Computed values

Within non-spin-polarized r²SCAN+rVV10//rev-vdW-DF2 in VASP, the elementary step MoH(CO)₂* + * → Mo(CO)₂* + H* on Mo(110) (remark: the same calculation in rev-vdW-DF2 missed its lab check; these minima needn't be the lowest) is found to have a forward Eb with the local minimum just ahead of the TS on the path as initial state of 0.177 eV and a barrier of the reverse reaction from the nearest minimum on the product side of the transition state of 0.237 eV.

Within non-spin-polarized r²SCAN+rVV10//rev-vdW-DF2, the reaction Ru(acac)* + H* → Ru* + Hacac* on Ru(0001) (Hacac: acetylacetone (enol), acac: acetylacetonate) (remark: the same calculation in rev-vdW-DF2 missed its lab check; these minima needn't be the lowest) is found to have a forward Eb with the local minimum just ahead of the TS on the path as initial state of 1.462 eV and a barrier of the reverse reaction from the nearest minimum on the product side of the transition state of 0.253 eV.